Simulation summary

[GFN1-xTB (tight binding)] fluorite-type NiSi2, +1.5% shear deformation between [001] and [110]: elastic strain energy = 0.143 meV per atom, σ_shear = 0.236 GPa
[PBEsol] Ru2WVO8 [Cmmm], on the lattice of Hf2WVO8 (remark: doubtful): net spin moment = 0.04 μB/atom